Simulation summary

cuprite Cu₂O, complex of Zn replacing Cu and N replacing O, charge 0, atom: Cu with 1 N at 1.82 Å and 1 O at 1.86 Å, 1.8 Å from the defect / HSE06 ΔSCF on r²SCAN geometries (remark: such values missed their lab check, which had only other elements) / core-level Cu 2p binding-energy shift (relative to the perfect crystal): -0.13 eV